When Er$_2$CoGe$_2$ (C2/m) is calculated with r2SCAN (remark: the crystal is unstable), the energy released on O$_2$ uptake is 11.61 eV per molecule.
When TlNbS$_3$ (Pnma) is calculated with r²SCAN+rVV10, the energy released on O$_2$ uptake is 5.37 eV per molecule and the first-step gravimetric O$_2$ capacity is 4.2 %.
We ran r²SCAN+rVV10 on ordered KHg$_{0.5}$Cd$_{0.5}$P (Ibam) (remark: the crystal is unstable) and found that its energy released on O$_2$ uptake is 11.72 eV per molecule.
We ran r2SCAN on CaMg$_2$ (P6$_3$/mmc) (species: O2) and found that its energy released on O$_2$ uptake is 12.09 eV per molecule and its first-step gravimetric O$_2$ capacity is 18.0 %.
When Ho$_2$NiPt$_7$ (I4/mmm) is calculated with r2SCAN (remark: the crystal is unstable), the energy released on O$_2$ uptake is 8.44 eV per molecule.
We ran r²SCAN+rVV10 on BiTh$_2$ON (Cmme) (species: O2) and found that its energy released on O$_2$ uptake is 10.06 eV per molecule and its first-step gravimetric O$_2$ capacity is 2.3 %.
When CuAu$_3$S$_2$ (R$\bar{3}$m) is calculated with r2SCAN (remark: the crystal is unstable), the energy released on O$_2$ uptake is 3.47 eV per molecule.
We ran r²SCAN+D4 on Zn2P2S6 (C2/m) and found that its energy released on O$_2$ uptake is 6.19 eV per molecule and its first-step gravimetric O$_2$ capacity is 2.5 %.
We ran r²SCAN+rVV10 on Tl$_4$Nb$_2$S$_{11}$ (C2) (remark: the crystal is unstable) and found that its energy released on O$_2$ uptake is 5.18 eV per molecule.
When ZrSnS$_3$ (Pnma) is calculated with r²SCAN+rVV10, the energy released on O$_2$ uptake is 7.18 eV per molecule and the first-step gravimetric O$_2$ capacity is 5.2 %.
When NaBaAs (P6$_3$mc) is calculated with r²SCAN+rVV10 (remark: the crystal is unstable), the energy released on O$_2$ uptake is 7.93 eV per molecule.
When Pd$_3$Se$_2$S$_4$ (P2$_1$/c) is calculated with r2SCAN (remark: the crystal is unstable), the energy released on O$_2$ uptake is 3.06 eV per molecule.
When FeOCl-type zirconium nitride iodide is calculated with r2SCAN, the energy released on O$_2$ uptake is 6.45 eV per molecule and the first-step gravimetric O$_2$ capacity is 10.3 %.
When Rb$_2$CuTaS$_4$ (Fddd) is calculated with r²SCAN+rVV10, the energy released on O$_2$ uptake is 5.20 eV per molecule and the first-step gravimetric O$_2$ capacity is 6.0 %.
When Tl$_2$SnS$_3$ (Cmcm) (species: O2, start: crystal) is calculated with PBE, the energy released on O$_2$ uptake is 3.78 eV per molecule and the first-step gravimetric O$_2$ capacity is 10.3 %.
We ran r2SCAN on KInSn$_2$S$_6$ (C2/m) and found that its energy released on O$_2$ uptake is 4.12 eV per molecule and its first-step gravimetric O$_2$ capacity is 16.4 %.
We ran r²SCAN+rVV10 on berndtite (tin disulfide) (P$\bar{3}$m1) and found that its energy released on O$_2$ uptake is 4.30 eV per molecule and its first-step gravimetric O$_2$ capacity is 17.5 %.
When HgCdTe2 (P-4m2) is calculated with r²SCAN+rVV10, the energy released on O$_2$ uptake is 3.63 eV per molecule and the first-step gravimetric O$_2$ capacity is 8.4 %.
We ran r2SCAN on RhIrTe$_4$ (Pmn2$_1$) (remark: the crystal is unstable) and found that its energy released on O$_2$ uptake is 2.81 eV per molecule.
When Na$_2$TiS$_3$ (C2/m) is calculated with r²SCAN+rVV10, the energy released on O$_2$ uptake is 5.27 eV per molecule and the first-step gravimetric O$_2$ capacity is 12.6 %.
When Hg$_2$P$_2$Se$_6$ (C2/c) is calculated with r²SCAN+rVV10, the energy released on O$_2$ uptake is 5.71 eV per molecule and the first-step gravimetric O$_2$ capacity is 8.5 %.
When AgBiP$_2$Se$_6$ (P$\bar{3}$1c) is calculated with r²SCAN+rVV10, the energy released on O$_2$ uptake is 5.80 eV per molecule and the first-step gravimetric O$_2$ capacity is 11.3 %.
We ran r²SCAN+rVV10 on Rb$_3$AsSe$_4$ (I$\bar{4}$3m) (remark: the crystal is unstable) and found that its energy released on O$_2$ uptake is 4.00 eV per molecule.
We ran r²SCAN+rVV10 on Rb$_2$Te$_3$ (Pnma) and found that its energy released on O$_2$ uptake is 3.80 eV per molecule and its first-step gravimetric O$_2$ capacity is 4.3 %.
When As$_2$PoTe$_2$ (C2/m) is calculated with r²SCAN+rVV10 (remark: the crystal is unstable), the energy released on O$_2$ uptake is 4.38 eV per molecule.
We ran r²SCAN+rVV10 on Sn2P2S6 (R-3) (remark: the crystal is unstable) and found that its energy released on O$_2$ uptake is 6.65 eV per molecule.
We ran r2SCAN on GdAuPb (F$\bar{4}$3m) and found that its energy released on O$_2$ uptake is 9.61 eV per molecule and its first-step gravimetric O$_2$ capacity is 2.8 %.
We ran r2SCAN on Tl$_2$CdSnS$_4$ (Pmma) (remark: the crystal is unstable) and found that its energy released on O$_2$ uptake is 4.14 eV per molecule.
When CuMn7O12 (P1) (species: O2) is calculated with r2SCAN, the energy released on O$_2$ uptake is 3.22 eV per molecule and the first-step gravimetric O$_2$ capacity is 5.0 %.
When TlCd$_2$Se$_3$ (P1) is calculated with r²SCAN+rVV10 (remark: the crystal is unstable), the energy released on O$_2$ uptake is 3.08 eV per molecule.
We ran r2SCAN on RbAcHgTe$_3$ (Cmcm) and found that its energy released on O$_2$ uptake is 6.61 eV per molecule and its first-step gravimetric O$_2$ capacity is 0.5 %.
We ran r2SCAN on thallium tetrathiophosphate (Tl$_3$PS$_4$) (R3m) (remark: the crystal is unstable) and found that its energy released on O$_2$ uptake is 4.88 eV per molecule.